Task: estimate the r2SCAN result for SnHfCuS4 (No. 74).
Answer: average QTAIM charge of Cu 0.62 e, average QTAIM charge of Hf 2.19 e, average QTAIM charge of Sn 1.40 e and average QTAIM charge of S -1.05 e

Task: estimate the HSE06 result for BaCaCdP2 (Cmc21).
Answer: theoretical direct band gap 1.71 eV and theoretical electronic band gap E_g with SOC included 1.48 eV

Task: estimate the r2SCAN result for Sc6Ni16Si7 (Fm-3m).
Answer: net magnetic moment μ 0.03 μB/atom

Task: estimate the r2SCAN result for Pt5Mo (No. 65).
Answer: per-atom electron population of the occupied Mo(4d) states 5.1, normalized first moment of the occupied Mo 4d projected density of states about E_F -3.57 eV, per-atom electron population of the occupied Pt(5d) states 8.9 and normalized first moment of the occupied Pt 5d projected density of states about E_F -3.80 eV